Simulation summary

Calculations on an O atom (bonded to 3 Ga; 2.71 Å from the defect) at an O vacancy with one H 3.9 Å away (charge -1; as H on metal; the missing O was bonded to 2 Ga and 1 Zn; the metals nearest to the vacant site are Zn at 1.2 Å, Ga at 1.8 Å, Ga at 2.2 Å, Zn at 3.1 Å and Zn at 3.6 Å) in In-Ga-Zn oxide (amorphous, 1:3:2 metal atomic ratio) with LAK on r²SCAN geometries (remark: such values missed their lab check; a learned potential made the glass; metals trap two of the electrons, and in HSE06 such forms are almost never as stable as charge +1; includes a lasting rearrangement of the glass) yield a ¹⁷O NMR quadrupolar coupling parameter C_Q of 5.28 MHz.